Mg2PtAg in P4/mmm, #123 by MACE-MPA-0 (machine-learned potential) -> lowest zone-centre optic mode frequency (negative when imaginary) 73.65 cm^-1
La2GaAlO6 in R-3 by MACE-MPA-0 (machine-learned potential) -> lowest zone-centre optic mode frequency (negative when imaginary) 41.74 cm^-1
ordered Sn0.5Ge0.5S0.5Te0.5 in R3m, #160 by PBEsol -> lowest zone-centre optic mode frequency (negative when imaginary) 73.00 cm^-1
Mg2Ag in I4/mmm by PBEsol -> lowest zone-centre optic mode frequency (negative when imaginary) 156.5 cm^-1